First-principles data

formula & space group & method & result & experimental value \\
\hline
BeTe & No. 164 & r2SCAN+rVV10 & average volume per atom 24 Å^3/atom & - \\
NbHBr$_6$ & No. 2 & r2SCAN+rVV10 & theoretical minimum vertical gap between the valence and conduction bands 1.59 eV & - \\
NpFrS$_2$ & No. 194 & r2SCAN+rVV10 & formation energy relative to the convex hull 0.0 meV/atom; mass density 6.99 g/cm³ & - \\
SnFeSc$_2$C & No. 123 & hybrid DFT (HSE06) & theoretical VBM–CBM gap 0.0 eV & - \\
GaRh$_4$Y$_4$ & No. 12 & DFT (r2SCAN) & volume-normalized absorption cross section of a small nanosphere in water (400–700 nm) 15 μm²/μm³; volume-normalized absorption cross section of a small nanosphere in water (700–1350 nm) 5.2 μm²/μm³ & - \\
SnKCs$_2$Br$_6$ & No. 87 & r2SCAN+rVV10 & net magnetization 0.0 μB per atom & - \\
AuPI3 & P-1 & r2SCAN+rVV10 & avg. Bader charge (Au) 0.01 e; avg. Bader charge (P) 0.21 e; avg. Bader charge (I) -0.07 e & - \\
wurtzite ZnO & No. 186 & r2SCAN + SOC & hole-band spin splitting 0.00 meV; spin-orbit-induced spin splitting in the conduction band 0.00 meV & - \\
TiBaO$_3$ & No. 164 & DFT (r2SCAN) & dE_g/dP 10.1 meV/GPa; theoretical volumetric deformation potential of the energy gap -1.50 eV; hydrostatic bulk modulus 148 GPa & TiBaO3 (P4mm): bulk modulus = 162 GPa \\
MnBaLiO$_3$ & No. 63 & r2SCAN + SOC & magneto-crystalline anisotropy energy density K$_{MCA}$ 1.06 MJ/m³; MCA energy 0.51 meV per magnetic atom & - \\
MgRhCuAu & F-43m & DFT (r2SCAN) & distance between the nearest magnesium and gold atoms 2.66 Å; distance between the nearest magnesium and rhodium atoms 2.66 Å; distance between the nearest rhodium and copper atoms 2.66 Å & - \\
V2Fe3Ge & P63/mmc & DFT (r2SCAN) & unscreened plasma energy of the conduction electrons 2.23 eV; minimum Drude plasma frequency over polarization directions 2.18 eV; first (lowest) plasmon energy 19.42 eV; absorptance averaged over the solar spectrum in the opaque limit 42 %; visible light transmission (VLT) through a 10 nm film 20 %; hyperbolic bandwidth 0.00 eV & - \\